At the r2SCAN+SOC level, SrCa₃Li₂ in P4mm (lattice fixed to that of SrCa₃Zn₂) shows a density of states N(E) averaged over approximately EF ± 0.2 eV of 0.930 states/eV per atom.
At the optB86b-vdW level, Al₅As₂Sb₃ in R3̄m shows a density of states N(E) averaged over approximately EF ± 0.2 eV of 0.426 states/eV per atom.
At the DFT-PBEsol level, SrPt₃Si₂ in P6/mmm (remark: doubtful) shows a density of states N(E) averaged over approximately EF ± 0.2 eV of 0.529 states/eV per atom.
According to DFT-PBEsol, W₂AlNi in Pmm2 (lattice fixed to that of W₂IrNi) has a density of states N(E) averaged over approximately EF ± 0.2 eV of 0.885 states/eV per atom, a ⟨vF⟩ of 2.689 10⁵ m/s, an isotropically averaged Drude plasma energy of 4.244 eV and an orientationally averaged ρλ figure of merit of 9.549 10⁻¹⁶ Ω m².